DFT results

Calculations on Na2SrPbI6 (R3) with DFT-PBEsol yield a lowest zone-center optical phonon frequency (negative if imaginary) of 28.29 cm^-1, an average high-frequency dielectric constant of 4.230, a long-wavelength index of refraction (isotropic average) of 2.057 and a n_e − n_o of 0.007.
Calculations on Ga3AlAsP3 (Pm) with DFT-PBEsol yield a lowest zone-center optical phonon frequency (negative if imaginary) of 66.00 cm^-1.
Calculations on FrRhF6 (R-3) with DFT-PBEsol yield a polycrystalline shear wave velocity of 0.965 km s⁻¹ and a θ_D^el of 121.1 K.
With DFT-PBEsol, we obtain for PdAuAgIn (I-4m2) a lowest zone-center optical phonon frequency (negative if imaginary) of 90.20 cm^-1.